DFT results

Task: estimate the DFT (LDA) result for the (10-10) surface of Pt2AuSn6 (P-31m) (11.5 Å film) (remark: doubtful).
Answer: E$_{vac}$ − E$_F$ 4.61 eV